Computed values

We ran PBEsol on Mg₄Pt₂PdZn (No. 12) and found that its density of states within about 0.4 eV of the Fermi energy is 0.334 states/eV per atom.